Computed values

| crystal | space group | case | functional | remark | surface energy per unit area [J/m^2] |
|---|---|---|---|---|---|
| orthorhombic Ni$_{5}$ThSi$_{3}$(011) slab | Cmcm | spin polarization neglected | r2SCAN | - | 2.1 |
| tetragonal Cu$_{2}$AgPTe$_{4}$(105) slab | I$\bar{4}$2m | - | r2SCAN+rVV10 | - | 0.5 |
| orthorhombic SnAg$_{2}$BaS$_{4}$(001) slab | I222 | - | r2SCAN | - | 0.3 |
| Au7Hg | Fm-3m | (110) surface | r2SCAN+rVV10 | - | 1.2 |
| cubic perovskite ZrSrO$_{3}$(211) slab | - | - | r2SCAN+rVV10 | - | 1.6 |
| tetragonal MgSc$_{2}$Ge$_{2}$(310) slab | P4/mbm | - | r2SCAN | - | 1.3 |
| orthorhombic ordered Cd$_{0.6}$Zn$_{0.4}$Te$_{0.2}$Se$_{0.8}$(152) slab | Imm2 | - | r2SCAN | - | 0.3 |
| triclinic BaO$_{4}$(011) slab | P$\bar{1}$ | - | r2SCAN | perhaps lowered by a distortion | 0.2 |
| triclinic FeGa$_{8}$B$_{8}$F$_{31}$(10$\bar{1}$) slab | P1 | - | r2SCAN | perhaps lowered by a distortion | 0.2 |
| monoclinic NbSi$_{15}$B$_{8}$P$_{8}$(021) slab | C2 | - | r2SCAN | may be polar | 1.6 |
| tetragonal ordered SrZr$_{0.75}$Ti$_{0.25}$O$_{3}$(100) slab | I4mm | - | r2SCAN+rVV10 | - | 1.3 |
| orthorhombic Ta$_{3}$LaO$_{9}$(100) slab | Pnma | - | r2SCAN | - | 1.2 |
| olivine-type Cd$_{2}$GeO$_{4}$(301) slab | Pnma | - | r2SCAN | - | 0.9 |
| tetragonal Au$_{3}$RhZr$_{2}$(001) slab | P4mm | - | r2SCAN | - | 1.7 |
| orthorhombic CoTmGe(201) slab | Pnma | spin polarization neglected | PBEsol | - | 1.6 |
| orthorhombic CuAc$_{3}$(041) slab | Cmcm | - | r2SCAN | - | 0.7 |
| tetragonal TcTa$_{7}$Ba$_{8}$O$_{16}$N$_{8}$(100) slab | P4mm | - | r2SCAN | - | 1.2 |
| hexagonal Ga$_{2}$Au$_{2}$Sb(10$\bar{1}$2) slab | P6$_{3}$/mmc | - | r2SCAN | - | 0.6 |
| triclinic Sn$_{2}$Al$_{3}$Fe$_{3}$(10$\bar{1}$) slab | P$\bar{1}$ | - | r2SCAN | - | 1.0 |
| Au3Sb | Pmmn | (001) surface | r2SCAN | - | 0.4 |
| rhombohedral Zn$_{16}$AgSc$_{2}$(01$\bar{1}$5) slab | R3m | - | r2SCAN | - | 1.2 |
| trigonal Hf$_{3}$NaTe$_{6}$(0001) slab | P$\bar{3}$m1 | - | rev-vdW-DF2 | - | 0.2 |
| CuPt-ordered InSb$_{0.5}$As$_{0.5}$(10$\bar{1}$1) slab | - | - | r2SCAN+rVV10 | - | 0.7 |
| monoclinic Tl$_{7}$S$_{5}$(201) slab | C2/m | - | r2SCAN | - | 0.1 |